We ran r2SCAN+U on CaZnMn(AsO₄)₂(OH)·H₂O (#1) and found that its heat of formation is -1.8 eV atom⁻¹.
We ran r2SCAN on BCoNb (#11) and found that its heat of formation is -0.5 eV atom⁻¹.
We ran r2SCAN on O₄PuRb (#14) and found that its heat of formation is -2.4 eV atom⁻¹.
We ran r2SCAN on Ca₂Pt₃Sn (#166) and found that its heat of formation is -1.0 eV atom⁻¹.
We ran r2SCAN on TiV6Mo3 (P21/m) and found that its heat of formation is -0.1 eV atom⁻¹.
We ran r2SCAN on orthorhombic lithium tetrahydridoborate and found that its heat of formation is -0.4 eV atom⁻¹. In experiments on LiBH4 (Pnma), the formation enthalpy is -190.8 kJ/mol (298 K).
When Ag₅S₆Sb (#12) is calculated with r2SCAN, the heat of formation is -0.1 eV atom⁻¹.
We ran r2SCAN+rVV10 on S₃TeZr₂ (#12) and found that its heat of formation is -1.6 eV atom⁻¹.
We ran r2SCAN+rVV10 on C₄H₂KN₃O (#14) and found that its heat of formation is -0.3 eV atom⁻¹.
When Ag2AuGe (C2/c) is calculated with r2SCAN, the heat of formation is 0.1 eV atom⁻¹.
We ran r2SCAN on G-phase Ge₇Ni₁₆Sc₆ and found that its heat of formation is -0.6 eV atom⁻¹.
When LaMg₂NSn (#123) is calculated with r2SCAN, the heat of formation is -0.8 eV atom⁻¹.
We ran r2SCAN+U on CuO₁₅V₆ (#1) and found that its heat of formation is -2.2 eV atom⁻¹.
When Sc2Zr4Al3N3 (C2/c) is calculated with r2SCAN, the heat of formation is -1.2 eV atom⁻¹.
We ran r2SCAN on Y6PtSn2 (P-62m) and found that its heat of formation is -0.8 eV atom⁻¹.
We ran r2SCAN on CsFH₂Sr (#123) and found that its heat of formation is -1.5 eV atom⁻¹.
When Mg₃₀O₃₂SrTi (#123) is calculated with r2SCAN+U, the heat of formation is -3.0 eV atom⁻¹.
When PaRb₃S₆Y₂ (#12) is calculated with r2SCAN+rVV10, the heat of formation is -2.0 eV atom⁻¹.
When F₂O₃WZn (#63) is calculated with r2SCAN, the heat of formation is -2.4 eV atom⁻¹.
When Br₁₂PtY₇ (#148) is calculated with r2SCAN+rVV10, the heat of formation is -1.9 eV atom⁻¹.
We ran r2SCAN on Al₅Rh₆Sc (#65) and found that its heat of formation is -1.2 eV atom⁻¹.
We ran r2SCAN on CoRhSe₃Tl (#11) and found that its heat of formation is -0.4 eV atom⁻¹.
When ErGa₄Ni (#63) is calculated with r2SCAN, the heat of formation is -0.6 eV atom⁻¹.
When BaCuIO₆ (#149) is calculated with r2SCAN, the heat of formation is -1.2 eV atom⁻¹.